First-principles data

- dried amorphous SiO2, with strained, exposed Si and 1.4 free OH per nm², C atom (in C3H6O; bonded to 3 H and C; 0.3 Å above the adsorbate-free surface's top heavy atom) of reacted acetone (inserted into a surface Si-O bond), coverage 0.69 per nm²: PBEsol ΔSCF on r2SCAN+rVV10 geometries (remark: its lab check passed, but had no case like this; one small patch, and a learned potential made the glass; the surface is metastable, as it has a lower form; other products may be lower) C 1s binding energy (referenced to the vacuum level of the adsorbate-free surface, calibrated to one measured line) 290.15 eV